compound & space group & system & method & remark & relaxation volume of the defect with charge 0 [Å^3] & biaxial strain coefficient of the formation energy, (001) plane, tensile strain positive, charge state q = 0 [meV/%] & strain sensitivity of the defect formation energy under [100] uniaxial tensile stress, signed minimum over orientations (q = 0) [meV/%] & strain sensitivity of the defect formation energy under [100] uniaxial tensile stress, signed maximum over orientations (q = 0) [meV/%] \\
\hline
α-quartz SiO2 & P3221 & S on O's site next to Zr on Si's site, in its lowest form at each charge & DD-r2SCAN & not checked against measurements & 42.5 & -182 & -125 & 12 \\